m-zirconium(IV) oxide, Nb-vacancy pair (Nb_Zr–V_O), q = -2, S = 1/2, 4-fold coordinated O site with a mean Zr–O distance of 2.21 Å, approximate C1 symmetry by PBEsol on HSE06 geometries → combined contribution of all niobium atoms to the net spin magnetisation 0.63 electrons, combined contribution of all oxygen atoms to the net spin magnetisation 0.24 electrons, combined contribution of all zirconium atoms to the net spin magnetisation 0.14 electrons